Computed values

r²SCAN run on Ge1 K2 O6 Te1 [No. 146] finished: Ge–O nearest-neighbor distance = 1.91 angstrom, Te–O nearest-neighbor distance = 1.94 angstrom, K–O nearest-neighbor distance = 2.55 angstrom
r²SCAN run on Co4 Rh1 [No. 87] finished: magnetic moment per atom = 1.72 Bohr magnetons per atom